Simulation summary

Co4 Mn1 Ni4, (100)-oriented slab, slab thickness of about 11 Å, indexed in the ordered cell, Ni atoms nearest the surface replaced with Fe by HSEsol → calculated VBM–CBM gap 0.00 eV
ordered SrMg₀.₅Zn₀.₅, (110)-oriented slab, ≈8 Å thick, Mg → In substitution at the outermost Mg sites by HSE06 → calculated VBM–CBM gap 0.00 eV
HfCoAs in Pnma, (010) surface, 9.4 Å film by HSE06 → calculated VBM–CBM gap 0.00 eV
rhombohedral Co1 Fe3 Ni1(112̄0) slab in R3m, 3.7 Å thick film by PBEsol (remark: not the ground state) → calculated VBM–CBM gap 0.00 eV